## aqueous [La(C6H4O2)(H2O)7]⁺, capped square antiprismatic, singlet, ligand bound by 2 phenolic O; ligand, in any protonation state: catecholate
ωB97M-V/SMD//B3LYP-D4 with no outer waters results
lowest Wiberg bond order from La to the ligand's phenolic O: 0.34
highest Wiberg bond order from La to the ligand's phenolic O: 0.39
lowest La–O(H2O) WBI: 0.18
WBI_max(La–OH₂): 0.25